Calculations on SiH2(NEt2)2 adsorbed on bare hexagonal La2O3(0001) (molecular adsorbate, areal density 0.62 nm⁻²) with ωB97M-V//r²SCAN+rVV10 (remark: not checked against measurements) yield an adsorption energy (negative if bound) of -2.05 eV.
Calculations on NH2 adsorbed on the clean InAs(110) surface (molecular adsorbate, areal density 0.64 nm⁻²) with r²SCAN+rVV10 (remark: this method missed its lab check) yield an adsorption energy (negative if bound) of -1.51 eV.
Calculations on CH2NH surface species on a Ni2Al3(10-11) slab with aluminum termination with rev-vdW-DF2 (remark: this method missed its lab check) yield an adsorption energy (negative if bound) of -2.63 eV and a formation energy (against CH4(g), NH3(g) and H2(g)) of -0.22 eV.
Calculations on RuCp2 adsorbed on Al/Ru-terminated RuAl(110) with optB88-vdW//rev-vdW-DF2 (remark: the same calculation in rev-vdW-DF2 missed its lab check) yield an adsorption energy (negative if bound) of -0.86 eV and a formation energy (against Ru(s), CH4(g) and H2(g)) of 11.09 eV.
Calculations on Sc(MeCp)3 adsorbed on Al/Sc-terminated Al3Sc(111) precovered with 15.3 Al per nm² (cell cross-section 2.03 nm^2) with r²SCAN+rVV10//rev-vdW-DF2 (remark: the same calculation in rev-vdW-DF2 missed its lab check on clean surfaces; the surface itself rearranges) yield an adsorption energy (negative if bound) of -1.28 eV and a change in adsorption energy from the clean surface (positive if weaker) of 0.36 eV.
With RPBE-D3//r²SCAN+rVV10, we obtain for Zr(NEtMe)4 adsorbed on Si(111), with one Cl on each top Si atom (coverage 0.65 per nm², intact) (remark: not checked against measurements; the gap nearly closes, so it's sensitive to the cell and method) an adsorption energy (negative if bound) of -0.66 eV.
With RPBE-D3//r²SCAN+rVV10, we obtain for Si2H6 adsorbed on the clean GaN(10-10) surface (molecular adsorbate, areal density 1.01 nm⁻²) (remark: not checked against measurements; at best metastable, as a reacted form is lower in r2SCAN+rVV10) an adsorption energy (negative if bound) of -0.64 eV.
With optB88-vdW//rev-vdW-DF2, we obtain for HCHO adsorbed on Rh(111) precovered with 3.0 CH2CHCH2 per nm² (1.01 nm² cell) (remark: the same calculation in rev-vdW-DF2 missed its lab check on clean surfaces) an adsorption energy (negative if bound) of -1.10 eV and a change in adsorption energy from the clean surface (positive if weaker) of 0.01 eV.
Calculations on ZnEt2 adsorbed on hydroxylated tetragonal SrTiO3(001), SrO-ended, with 3.3 OH that bridge two Sr and 3.3 lattice OH per nm² (molecular adsorbate, areal density 0.83 nm⁻²) with r²SCAN+rVV10 (remark: not checked against measurements; the real surface's reconstruction is left out; the surface is metastable, as it has a lower form; a bond of the surface opens) yield an adsorption energy (negative if bound) of -1.82 eV.
With r²SCAN+rVV10//rev-vdW-DF2, we obtain for NO adsorbed on Mo(110) precovered with 2.3 (EtCp) per nm² (1.75 nm² cell) (remark: the same calculation in rev-vdW-DF2 missed its lab check on clean surfaces) an adsorption energy (negative if bound) of -3.90 eV.
Calculations on enol Hhfac adsorbed on bare Ti(0001) (molecular adsorbate, areal density 0.84 nm⁻²) with vdW-DF2 (remark: the same calculation in r2SCAN+rVV10 missed its lab check; at best metastable, as a reacted form is lower in r2SCAN+rVV10) yield an adsorption energy (negative if bound) of -4.25 eV.
With r²SCAN+rVV10, we obtain for aniline adsorbed on fluorinated rutile GeO2(110), with 5.6 terminal F and 5.6 bridging F per nm² (molecular adsorbate, areal density 0.93 nm⁻²) (remark: not checked against measurements; the gap nearly closes, so it's sensitive to the cell and method; depends on the slab's thickness) an adsorption energy (negative if bound) of -0.96 eV.
With rev-vdW-DF2//r²SCAN+rVV10, we obtain for RuO4 adsorbed on amorphous HfO2 with 6.7 F per nm² (molecular adsorbate, areal density 0.84 nm⁻²) (remark: not checked against measurements; the gap nearly closes, so it's sensitive to the cell and method; one small patch, and a learned potential made the glass; the surface is metastable, as it has a lower form) an adsorption energy (negative if bound) of -0.76 eV.
With HSE06-D3//r²SCAN+rVV10, we obtain for CO adsorbate on 4H-SiC(000-1) with a complete C–H termination layer (molecular adsorbate, areal density 1.02 nm⁻²) (remark: not checked against measurements) an adsorption energy (negative if bound) of -0.14 eV.
Calculations on atomic N adsorbed on bare WC(0001), ending in W (coverage 1.14 per nm²) with rev-vdW-DF2 (remark: the same calculation in r2SCAN+rVV10 missed its lab check) yield an adsorption energy (negative if bound) of -7.31 eV and an adsorption energy (against half a free N2 molecule) of -2.15 eV.
Calculations on MoOI2 on (110)-oriented tetragonal MoSi2 with a mixed Mo/Si terminating layer with optB88-vdW//rev-vdW-DF2 (remark: the same calculation in rev-vdW-DF2 missed its lab check) yield an adsorption energy (negative if bound) of -5.25 eV and a formation energy (against Mo(s), HI(g), H2O(g) and H2(g)) of -4.59 eV.